Crystal  System  Functional  Remark  Enthalpy at 298 K relative to the separated reactants [kJ/mol]
product complex of the gas-phase protolysis Co(tmeda)Cl2 + HI → Co(tmeda)ClI + HCl  quartet; tmeda: tetramethylethylenediamine  PBE0-D3(BJ)//ωB97X-D3(BJ)  not checked against measurements  -54.3